Computed values

* added hydrogen atom in amorphous Ru70Ta30, in one cell, at the most stable site, with nearby atoms Ru 1.84, Ru 1.85, Ru 2.02, Ta 2.31, Ta 2.48 Å away, without zero-point energy: r²SCAN (remark: this method missed its lab check on diffusion barriers; a learned potential made the glass) solution energy per atom at the energetically most favourable site, relative to H2(g) -0.20 eV
* α-cristobalite SiO2(101) with 4.9 single silanols per nm², Si atom (in CH5O3Si; bonded to H, O and C, and to O of the surface) of the adsorbed product of the step O-SiH2Me* + O3 → O-SiHMe(OOOH)* (earlier: SiH3Me binds at O-H and loses H as H2), coverage 0.61 per nm²: r2SCAN ΔSCF on r2SCAN+rVV10 geometries (remark: not checked against measurements; the product may have lower forms) core-level Si 2p3/2 binding-energy shift (relative to Si bonded to 3 H and C in gaseous SiH3Me) 0.80 eV, initial-state part of the Si 2p3/2 shift (relative to Si bonded to 3 H and C in gaseous SiH3Me) 1.46 eV, final-state (screening) part of the Si 2p3/2 shift (relative to Si bonded to 3 H and C in gaseous SiH3Me) -0.66 eV
* diamond cubic Si, tellurium substitutional paired with interstitial carbon, net spin 0 μB at charge +2 and 1 μB at charge +1: r²SCAN (remark: such values missed their lab check) reorganization energy in charge state +2, from the optimized geometry of charge state +1 0.53 eV, Huang–Rhys factor on the q = +2 potential energy surface, starting from the q = +1 structure 18, effective mode energy in charge state +2, one-dimensional +2/+1 configuration coordinate 30 meV, reorganization energy in charge state +1, from the optimized geometry of charge state +2 0.28 eV, Huang–Rhys factor on the q = +1 potential energy surface, starting from the q = +2 structure 10, effective mode energy in charge state +1, one-dimensional +2/+1 configuration coordinate 28 meV
* alpha-Al2O3, magnesium substitutional on aluminum paired with a silicon substitutional on aluminum, charge -1, spin 1/2, about C1 symmetry: PBEsol on HSE06 geometries (remark: this charge is never the stable one) integrated spin density summed over all Al sites 0.06 electrons, integrated spin density summed over all Mg sites 0.00 electrons, integrated spin density summed over all O sites 0.48 electrons, integrated spin density summed over all Si sites 0.46 electrons
* TaCl adsorbate on Al-terminated Al3Ta(110) bearing 2.9 I atoms nm⁻², 1.4 nm² cell: rev-vdW-DF2 (remark: an adsorbed state may be short-lived) shortest adsorbate-surface Ta-Ta bond length 2.66 Å, closest Ta(ads)–Al(surf) contact 2.71 Å, d_Ta–Cl of the adsorbed species 2.37 Å
* B/GaN(10-10) (single adatom, bare surface): r2SCAN+rVV10 (remark: the adatom is metastable, as it's lower once it enters or rearranges the surface) adatom–N bond length (shortest) at the most stable site 1.33 Å, adatom height at the lowest-energy site, relative to the outermost atom of the clean surface 0.87 Å, net atomic charge from Bader analysis at the most stable site 0.92 e, absolute Hirshfeld spin moment of the adatom at its most stable site 0.06 μB
* gas-phase ligand exchange Ru(acac)2(CO)2 + AlH3 → RuH(acac)(CO)2 + AlH2(acac), acac: acetylacetonate: r2SCAN-D4 on a saddle from the learned potential OrbMol-v2 (remark: not checked against measurements; DFT didn't confirm this saddle) TS electronic energy relative to the isolated reactants (singlet surface, step 2 of 2) -174.3 kJ mol⁻¹
* mixed OH/H termination of Si0.5Ge0.5(100), with OH on the dimer Si and H on the dimer Ge, on alternate sides of the row, etch step (*GeH)(*Si)2Si(OH) + HCl(g) → (*GeH)(*Si)SiCl(OH) + *SiH (HCl breaking the Si-Si back bond), at a site where one Si atom starts bonded to O at 1.66, Si at 2.35, Si at 2.37, Ge at 2.47 Å, 1.22 nm² cell: r2SCAN+rVV10 (remark: one random arrangement of the alloy) change in zero-point energy from the adsorbed state to the transition state -0.08 eV, ZPE correction to ETS (referenced to separated reactants) -0.02 eV, ZPE correction to the adsorption energy before reaction 0.06 eV, zero-point vibrational energy correction to the reaction energy, separated reactants to product 0.07 eV
* MoSi2 (I4/mmm), (001) cleavage through a layer of substitutional Zr on Mo sites, C11b structure, 2.44 Zr per nm² or 1 per 4 primitive cells of the plane, neutral cell, cut between atomic planes 1.33 Å apart, with Si outermost on both sides, with Zr in the crystal before cleaving: r²SCAN Bader charge on Zr 1.22 e, minimum Zr-Si distance 2.675 Å, sheet-normal dilatation 0.12 Å
* the reaction Co(iPr-amd)2* → Co(CH3CH(CH3)NC(CH2)NCH(CH3)CH3)(iPr-amd)* + H* on Si-terminated CoSi2(111) precovered with 4.0 CH3 per nm², 1.49 nm² cell, iPr-amd: N,N'-diisopropylacetamidinate: harmonic transition-state theory on rev-vdW-DF2 (remark: this method missed its lab check on clean surfaces' barriers; may be too fast, as any rise to the separated fragments isn't counted) log10(kf/s⁻¹) at 200 °C -0.5, log10(kf/s⁻¹) at 300 °C 1.7, log10(kf/s⁻¹) at 400 °C 3.3, log10 of the reactive sticking coefficient at 300 °C, neglecting site blocking by the layer -6.6
* InGaZnO4 (R3m) with Mn on 11.1% of the Ga sites (1.4×10²¹ cm⁻³), crystal with Ga and Zn in separate layers, periodic array of neutral dopants, at the undoped r2SCAN lattice, no spin-orbit coupling: LAK on r2SCAN geometries (remark: not checked against measurements) net magnetic moment per dopant 4 μB, local magnetic moment of Mn 3.66 μB, magnetic moment μNN on the neighbors of Mn 0.10 μB
* a free-standing (211) film of 5 cation layers cut from antipolar orthorhombic (Pbca) ZrO2, indexed on a 10.1 × 5.3 × 5.1 Å cell, with 3 HF taken up on each face per 91 Å² cell: r2SCAN+rVV10 (remark: not checked against measurements) effective co-ordination number of cation layer 1, counting inwards from each face and averaging the two 6.4, effective co-ordination number of cation layer 2, counting inwards from each face and averaging the two 6.8, effective co-ordination number of cation layer 3, counting inwards from each face and averaging the two 6.8
* AlRh (Pm-3m), self-supporting film (orientation (111), thickness 0.43 nm), 5 atomic layers, both faces Al-terminated, 300 K, current along [10-1]: PBEsol on rescaled r2SCAN geometries (remark: not checked against measurements) conductance per unit width in the ballistic limit 3.29 G₀/nm, specific ballistic conductance Gb/A 0.595 ×10¹⁵ S/m², Sharvin conductance per unit area relative to the bulk value 1.41, conductivity normalised by its bulk value at the same constant τ 0.819
* gaseous BH(iPr)2, name: diisopropylborane: G0W0@ωB97X-D3(BJ)//ωB97X-D3(BJ) (remark: not checked against measurements) vertical ionization energy from occupied level 13 (counted from the HOMO, degenerate levels as one) 22.3 eV, vertical ionization energy from occupied level 14 (counted from the HOMO, degenerate levels as one) 24.8 eV
* Nb (Im-3m), B–vacancy complex, B next to 11 Nb, including the vacancy's formation, B taken from α-rhombohedral B: RPBE on rescaled r2SCAN geometries (remark: not checked against measurements) solution energy E_sol excluding zero-point energy 1.46 eV
* amorphous In-Ga-Zn oxide (In:Ga:Zn = 2:1:1), Zn atom (bonded to 4 O; 3.51 Å from the defect) at an O vacancy holding one H (charge -1; as H on metal; the missing O was bonded to 1 In and 2 Ga; nearest metals Ga at 1.9 Å, Ga at 2.0 Å, In at 2.3 Å, In at 3.0 Å and Zn at 3.5 Å): r²SCAN (remark: not checked against measurements; a learned potential made the glass; it may ionize in a larger cell; metals trap two of the electrons, and in HSE06 such forms are almost never as stable as charge +1; without the cell's charged background, about 0.2 eV higher per unit of positive charge; with the core hole its sign may differ) initial-state ΔBE(Zn 1s) vs. the Zn mean in the defect-free film -0.36 eV, defect-induced initial-state shift in the Zn 1s binding energy of the same atom -0.10 eV